## pyrophanite (MnTiO3) (R-3), start: r²SCAN
spin-polarised G0W0@r2SCAN results
E(lowest empty d) − E$_{CBM}$ (G0W0, r2SCAN starting point): 0.00 eV

## monoclinic NH$_4$Fe$_3$(SO$_4$)$_2$(OH)$_6$ (C2, No. 5)
r2SCAN+U+rVV10 results
ΔE$_f$: -1.32 eV atom⁻¹

## orthorhombic HfGe (Pnma, No. 62)
the RPA on formation and cohesion (on r2SCAN's orbitals) results
RPA cohesive energy: 5.74 eV atom⁻¹
random-phase-approximation (RPA) formation energy: -0.64 eV atom⁻¹

## orthorhombic Nb$_2$B$_3$(131) (Cmcm, No. 63)
DFT (r2SCAN) results
work function Φ: 4.29 eV

## OsAsTe (P21/c)
derived from DFT (r2SCAN) results
band gap of the r2SCAN starting point for G0W0: 0.50 eV

## tetragonal Sc$_3$TaH$_8$(112) (I4/mmm, No. 139)
DFT (r2SCAN) results
work function Φ: 3.25 eV

## LiMgAlF6 (P321)
r2SCAN+rVV10 results
shear modulus: 52 GPa
Young's modulus: 130 GPa

## CaPtSb (Pnma), (210) surface
r2SCAN+rVV10 results
work function Φ: 4.04 eV